First-principles data

## Rb6GeBr8 (R-3)
r2SCAN+rVV10 shifted to the HSE06 gap results
direct absorption edge (α = 1 μm⁻¹): 4.61 eV
calculated absorption onset energy minus bandgap: 0.07 eV
direct absorption edge (α = 10 μm⁻¹): 4.61 eV
direct contribution to the absorption coefficient at 589 nm: 0.00 per μm
ideal PCE at 0.5 μm absorber thickness (direct transitions only): 0.0 %

## Cs3Eu2I2Br5 (I4/mmm)
r2SCAN+rVV10 shifted to the HSE06 gap results
direct absorption edge (α = 1 μm⁻¹): 3.23 eV
calculated absorption onset energy minus bandgap: 0.06 eV
direct absorption edge (α = 10 μm⁻¹): 3.68 eV
direct contribution to the absorption coefficient at 589 nm: 0.00 per μm
ideal PCE at 0.5 μm absorber thickness (direct transitions only): 2.6 %

## thorium tantalum oxide ThTa4O12 (I4/mmm)
r2SCAN shifted to the HSE06 gap results
direct absorption edge (α = 1 μm⁻¹): 4.34 eV
calculated absorption onset energy minus bandgap: 0.88 eV
direct absorption edge (α = 10 μm⁻¹): 4.64 eV
direct contribution to the absorption coefficient at 589 nm: 0.00 per μm
ideal PCE at 0.5 μm absorber thickness (direct transitions only): 0.0 %

## ordered Sr2MgW0.2Mo0.8O6 (P-1)
r2SCAN shifted to the HSE06 gap results
direct absorption edge (α = 1 μm⁻¹): 3.84 eV
calculated absorption onset energy minus bandgap: 0.25 eV
direct absorption edge (α = 10 μm⁻¹): 4.20 eV
direct contribution to the absorption coefficient at 589 nm: 0.00 per μm
ideal PCE at 0.5 μm absorber thickness (direct transitions only): 0.3 %

## barium cobalt niobium oxide BaCoNb2O8 (P-1)
r2SCAN+U shifted to the HSE06 gap results
direct absorption edge (α = 1 μm⁻¹): 3.08 eV
calculated absorption onset energy minus bandgap: 0.06 eV
direct absorption edge (α = 10 μm⁻¹): 3.17 eV
direct contribution to the absorption coefficient at 589 nm: 0.00 per μm
ideal PCE at 0.5 μm absorber thickness (direct transitions only): 3.8 %

## K2LiMnH6 (P-3m1)
r2SCAN shifted to the HSE06 gap results
direct absorption edge (α = 1 μm⁻¹): 2.93 eV
calculated absorption onset energy minus bandgap: 0.14 eV
direct absorption edge (α = 10 μm⁻¹): 5.89 eV
direct contribution to the absorption coefficient at 589 nm: 0.00 per μm
ideal PCE at 0.5 μm absorber thickness (direct transitions only): 3.2 %

## MgFeV(P2O7)2 (P1)
r2SCAN+U shifted to the HSE06 gap results
direct absorption edge (α = 1 μm⁻¹): 2.88 eV
calculated absorption onset energy minus bandgap: 0.01 eV
direct absorption edge (α = 10 μm⁻¹): 4.45 eV
direct contribution to the absorption coefficient at 589 nm: 0.00 per μm
ideal PCE at 0.5 μm absorber thickness (direct transitions only): 2.8 %

## rubidium zinc oxide Rb6Zn2O5 (C2/m)
r2SCAN shifted to the HSE06 gap results
direct absorption edge (α = 1 μm⁻¹): 2.93 eV
calculated absorption onset energy minus bandgap: 0.14 eV
direct absorption edge (α = 10 μm⁻¹): 4.10 eV
direct contribution to the absorption coefficient at 589 nm: 0.00 per μm
ideal PCE at 0.5 μm absorber thickness (direct transitions only): 5.1 %

## PbMg3(CO3)4 (R32)
r2SCAN shifted to the HSE06 gap with spin–orbit coupling results
direct absorption edge (α = 1 μm⁻¹): 5.25 eV
calculated absorption onset energy minus bandgap: 0.01 eV
direct absorption edge (α = 10 μm⁻¹): 5.49 eV
direct contribution to the absorption coefficient at 589 nm: 0.00 per μm
ideal PCE at 0.5 μm absorber thickness (direct transitions only): 0.0 %

## Cs2PbCu2Cl6 (C2/m)
r2SCAN+rVV10 shifted to the HSE06 gap results
direct absorption edge (α = 1 μm⁻¹): 3.53 eV
calculated absorption onset energy minus bandgap: 0.27 eV
direct absorption edge (α = 10 μm⁻¹): 3.85 eV
direct contribution to the absorption coefficient at 589 nm: 0.00 per μm
ideal PCE at 0.5 μm absorber thickness (direct transitions only): 1.1 %

## copper technetium oxide CuTc2O8 (P-1)
r2SCAN+rVV10 shifted to the HSE06 gap results
direct absorption edge (α = 1 μm⁻¹): 3.78 eV
calculated absorption onset energy minus bandgap: 0.05 eV
direct absorption edge (α = 10 μm⁻¹): 4.20 eV
direct contribution to the absorption coefficient at 589 nm: 0.00 per μm
ideal PCE at 0.5 μm absorber thickness (direct transitions only): 0.2 %

## K2WO3S (C2/m)
r2SCAN shifted to the HSE06 gap results
direct absorption edge (α = 1 μm⁻¹): 4.81 eV
calculated absorption onset energy minus bandgap: 0.18 eV
direct absorption edge (α = 10 μm⁻¹): 4.98 eV
direct contribution to the absorption coefficient at 589 nm: 0.00 per μm
ideal PCE at 0.5 μm absorber thickness (direct transitions only): 0.0 %

## palladium thiophosphate (P-3m1)
r2SCAN+rVV10 shifted to the HSE06 gap results
direct absorption edge (α = 1 μm⁻¹): 2.80 eV
calculated absorption onset energy minus bandgap: 0.20 eV
direct absorption edge (α = 10 μm⁻¹): 3.11 eV
direct contribution to the absorption coefficient at 589 nm: 0.00 per μm
ideal PCE at 0.5 μm absorber thickness (direct transitions only): 6.4 %

## cesium lead oxide CsPb2O4 (R3m)
r2SCAN shifted to the HSE06 gap results
direct absorption edge (α = 1 μm⁻¹): 2.80 eV
calculated absorption onset energy minus bandgap: 0.05 eV
direct absorption edge (α = 10 μm⁻¹): 3.33 eV
direct contribution to the absorption coefficient at 589 nm: 0.00 per μm
ideal PCE at 0.5 μm absorber thickness (direct transitions only): 6.9 %

## thallium protactinium bromide TlPaBr6 (R-3)
r2SCAN+rVV10 shifted to the HSE06 gap results
direct absorption edge (α = 1 μm⁻¹): 3.22 eV
calculated absorption onset energy minus bandgap: 0.18 eV
direct absorption edge (α = 10 μm⁻¹): 3.38 eV
direct contribution to the absorption coefficient at 589 nm: 0.00 per μm
ideal PCE at 0.5 μm absorber thickness (direct transitions only): 2.7 %

## KNaCmTaO5 (P4/nmm)
r2SCAN shifted to the HSE06 gap results
direct absorption edge (α = 1 μm⁻¹): 5.21 eV
calculated absorption onset energy minus bandgap: 0.90 eV
direct absorption edge (α = 10 μm⁻¹): 5.99 eV
direct contribution to the absorption coefficient at 589 nm: 0.00 per μm
ideal PCE at 0.5 μm absorber thickness (direct transitions only): 0.0 %